Simulation summary

Formula & Space group & System & observed & Functional & Remark & Mean electron mass [electron masses] \\
\hline
Ba2PdSe & No. 166 & - & - & r2SCAN & - & 0.32 \\
chromium disilicide (CrSi2) & No. 70 & - & CrSi2 (C40, P6222): electron mass 12 m_e (density-of-states) & HSE12s & - & 0.45 \\
InAl2PSb2 & No. 44 & - & - & PBEsol & doubtful & 0.09 \\
strontium metavanadate (SrV2O6) & No. 12 & - & - & WC & doubtful & 1.88 \\
YInV2O8 & No. 119 & - & - & r²SCAN+D3(BJ)-ATM & - & 2.03 \\
MgHg3S4 & No. 215 & - & - & HSE06 & - & 0.13 \\
Ba4Zn2PNAs2 & No. 6 & - & - & PBEsol & - & 0.31 \\
AsSeCl & C2/m & sheet, 3 layers & - & EV93 & - & 0.62 \\
Li6Sn2SiF18 & No. 143 & - & - & PBEsol & - & 0.97 \\
Sn3GeSe4 & No. 36 & - & - & r²SCAN+rVV10 & doubtful & 0.25 \\
SrMg2P2O8 & P-3 & - & - & HSE12s & - & 0.51 \\
SrAgBiSe3 & No. 11 & - & - & HLE17 & - & 0.32 \\
Mo4Se3Te5 & No. 8 & - & - & GLLB-SC & doubtful & 0.61 \\
ScAlCl6 & No. 146 & - & - & r²SCAN+D3(BJ) & doubtful & 2.36 \\
SrYLuF8 & No. 5 & - & - & LDA & - & 0.60 \\
MoWOsTe4 & P-1 & - & - & PBEsol+U & - & 0.77 \\